DFT results

## Sc2ZrGa2 (No. 127)
PBEsol results
DOS near E_F (about ±0.4 eV): 1.087 states/eV per atom

## CrMnRh6 (No. 187), neutral B interstitial (B_i), 24-atom supercell
r²SCAN results
DOS near E_F (about ±0.4 eV): 1.134 states/eV per atom
spin polarisation in the vicinity of the Fermi level: 35.51 %
net μ_spin per cell: 15.5 μ_B
maximum spin magnetic moment on a single atom: 3.830 μ_B

## Zr2Fe3Ge (No. 194), Al-on-Ge substitution (Al_Ge), 1-in-6 replacement
r²SCAN results
DOS near E_F (about ±0.4 eV): 0.511 states/eV per atom
spin polarisation in the vicinity of the Fermi level: -6.36 %
net μ_spin per cell: 26.99 μ_B
maximum spin magnetic moment on a single atom: 2.349 μ_B

## Zr2Nb2WC5 (No. 8), Lu-on-Zr substitution (Lu_Zr) (site 2 of 2), 1-in-6 replacement
r²SCAN results
DOS near E_F (about ±0.4 eV): 0.291 states/eV per atom

## Mg3La4Y (No. 123)
r²SCAN+D3(BJ)-ATM+SOC results
DOS near E_F (about ±0.4 eV): 1.149 states/eV per atom

## Nb6SnS8 (No. 147)
PBEsol results
DOS near E_F (about ±0.4 eV): 0.343 states/eV per atom

## monoclinic BaIrO3 (C2/m), Sb substituting for Ir (site 3 of 4), 1 in 6
r²SCAN results
DOS near E_F (about ±0.4 eV): 0.249 states/eV per atom
net μ_spin per cell: 1.998 μ_B
maximum spin magnetic moment on a single atom: 0.615 μ_B

## TiMo3N4 (No. 194), O-on-N substitution (O_N) (next to 6 Mo), 1-in-16 replacement
r²SCAN+D3(BJ)-ATM results
DOS near E_F (about ±0.4 eV): 0.458 states/eV per atom

## PdCuZn2 (No. 123), Pt-on-Pd substitution (Pt_Pd), 1-in-8 replacement
HSE06 results
DOS near E_F (about ±0.4 eV): 0.279 states/eV per atom

## Ta3AlC2 MAX phase, Hf-on-Ta substitution (Hf_Ta) (3-fold site), 16.7% Hf doping
TM results
DOS near E_F (about ±0.4 eV): 0.294 states/eV per atom

## ZrGe (No. 62), Al-on-Ge substitution (Al_Ge), 1-in-16 replacement
HSE06 results
DOS near E_F (about ±0.4 eV): 0.266 states/eV per atom

## Zr6RhSb2 (No. 157)
r²SCAN results
DOS near E_F (about ±0.4 eV): 0.743 states/eV per atom

## Pd2Au3AgIn3 (No. 189), neutral antisite Ag on the In sublattice (Ag_In), 27-atom supercell
PBEsol results
DOS near E_F (about ±0.4 eV): 0.344 states/eV per atom

## SnMoSe4 (No. 8)
HSE12s results
DOS near E_F (about ±0.4 eV): 0.378 states/eV per atom

## Ca2Ni3P4 (No. 115), neutral P vacancy (V_P) (3-fold site), 36-atom supercell
N12 results
DOS near E_F (about ±0.4 eV): 0.510 states/eV per atom

## Pd3Au8 (No. 12)
r²SCAN results
DOS near E_F (about ±0.4 eV): 0.297 states/eV per atom

## WRh2 (No. 11)
BEEF-vdW results
DOS near E_F (about ±0.4 eV): 0.733 states/eV per atom

## full-Heusler HfNi2Sn, Ta-on-Hf substitution (Ta_Hf), 1-in-8 replacement
HSE06 results
DOS near E_F (about ±0.4 eV): 0.294 states/eV per atom

## CaY3Si8 (No. 115), neutral Si vacancy (V_Si) (site 2 of 4), 48-atom supercell
PBEsol results
DOS near E_F (about ±0.4 eV): 0.373 states/eV per atom

## Ta3NbMo4 (P4/mmm)
HISS results
DOS near E_F (about ±0.4 eV): 0.653 states/eV per atom

## TiMo3Se6Te2 (No. 44), P-on-Se substitution (P_Se) (next to 3 Mo), 1-in-12 replacement
LDA results
DOS near E_F (about ±0.4 eV): 0.490 states/eV per atom

## CoPdZrSi2 (F222)
HISS results
DOS near E_F (about ±0.4 eV): 0.366 states/eV per atom
alloy formation enthalpy from the I4/mmm parent compounds Co2ZrSi2 and Pd2ZrSi2: 107.3 meV atom⁻¹

## Ti4W4C5 (No. 160), Zr-on-Ti substitution (Zr_Ti) (3-fold site), 1-in-8 replacement
SCAN+rVV10 results
DOS near E_F (about ±0.4 eV): 0.442 states/eV per atom

## TiAg2Al9 (No. 123), Ga-on-Al substitution (Ga_Al) (site 4 of 4), 11.1% Ga doping
r²SCAN+D3(BJ)-ATM results
DOS near E_F (about ±0.4 eV): 0.390 states/eV per atom

## V2AlC MAX phase (P63/mmc)
TPSS results
DOS near E_F (about ±0.4 eV): 0.551 states/eV per atom

## SrPtCuGa2 (No. 129), Zn-on-Ga substitution (Zn_Ga) (5-fold site), 25% Zn doping
WC results
DOS near E_F (about ±0.4 eV): 0.455 states/eV per atom

## BaLaTe2 (No. 194)
r²SCAN results
DOS near E_F (about ±0.4 eV): 0.523 states/eV per atom

## TiNbCAs (No. 186), neutral As self-interstitial (As_i), 32-atom supercell
PBEsol results
DOS near E_F (about ±0.4 eV): 0.348 states/eV per atom

## ordered Y4BiTe1.5S1.5 (No. 12)
OFR2 results
DOS near E_F (about ±0.4 eV): 0.420 states/eV per atom

## In2GaP2As (P-3m1)
PBEsol+D3(BJ) results
DOS near E_F (about ±0.4 eV): 0.470 states/eV per atom

## LaAs5 (No. 11), neutral La vacancy (V_La), 36-atom supercell
PBEsol results
DOS near E_F (about ±0.4 eV): 0.294 states/eV per atom

## Si6C (No. 119), Ge-on-Si substitution (Ge_Si) (site 4 of 7), 8.33% Ge doping
r²SCAN+SOC results
DOS near E_F (about ±0.4 eV): 0.038 states/eV per atom